First-principles data

* CaTi4Te8 (R-3m): r2SCAN+rVV10 avg. Bader charge (Ca) 1.45 e, avg. Bader charge (Ti) 1.47 e, avg. Bader charge (Te) -0.92 e
* hexagonal CaCu$_3$Ga$_2$ (#191): r2SCAN avg. Bader charge (Ca) 1.39 e, avg. Bader charge (Cu) -0.38 e, avg. Bader charge (Ga) -0.12 e
* tetragonal Ti$_2$VMn$_5$B$_2$ (#127): r2SCAN avg. Bader charge (Ti) 1.36 e, avg. Bader charge (V) 0.52 e, avg. Bader charge (Mn) -0.20 e, avg. Bader charge (B) -1.13 e
* tetragonal PdCuAu$_{14}$ (#123): r2SCAN avg. Bader charge (Pd) 0.08 e, avg. Bader charge (Cu) 0.45 e, avg. Bader charge (Au) -0.04 e
* tetragonal SrCu$_4$Zn$_8$ (#139): r2SCAN avg. Bader charge (Sr) 1.32 e, avg. Bader charge (Cu) -0.29 e, avg. Bader charge (Zn) -0.02 e
* orthorhombic DyWC$_2$ (#62): r2SCAN avg. Bader charge (Dy) 1.73 e, avg. Bader charge (W) 1.61 e, avg. Bader charge (C) -1.67 e
* monoclinic (NH$_4$)$_3$Fe(PO$_3$F)$_2$F$_2$ (#11): r2SCAN+U+rVV10 avg. Bader charge (N) -1.16 e, avg. Bader charge (H) 0.51 e, avg. Bader charge (Fe) 2.11 e, avg. Bader charge (P) 3.89 e, avg. Bader charge (O) -1.53 e, avg. Bader charge (F) -0.82 e
* monoclinic NaSr$_2$OsO$_6$ (#14): r2SCAN avg. Bader charge (Na) 0.87 e, avg. Bader charge (Sr) 1.65 e, avg. Bader charge (Os) 2.75 e, avg. Bader charge (O) -1.15 e